Computed values

Formula, System, Functional, Remark, Result
interstitial H near the interface of pseudomorphic Si0.5Ge0.5 on Si(001), "0.0 Å into the Si from interface 1, bonded to 1 Ge + 1 Si at charge +1, bonded to 1 Si at charge -1", HSE06, one site in one model; a metastable level; this method missed its lab check, transition level above valence band of Si0.5Ge0.5 (+1/0) 0.46 eV; transition level below conduction band of Si0.5Ge0.5 (+1/0) 0.28 eV; transition level above valence band of Si (+1/0) 0.97 eV; transition level below conduction band of Si (+1/0) 0.16 eV
"O vacancy near the SiO2/Si0.5Ge0.5(001) interface, Si0.5Ge0.5 coherently strained to Si", "interface 2, depth 0.7 Å into a-SiO2, 2 silicon neighbors", HSE06, one site in one model; one charge is only metastable; includes a wider rearrangement of the stack; the carrier is trapped on other atoms nearby; this method missed its lab check, transition level above valence band of Si0.5Ge0.5 (0/-1) 2.14 eV; transition level below conduction band of Si0.5Ge0.5 (0/-1) -1.40 eV; transition level above valence band of amorphous SiO2 (0/-1) 6.77 eV; transition level below conduction band of amorphous SiO2 (0/-1) 0.71 eV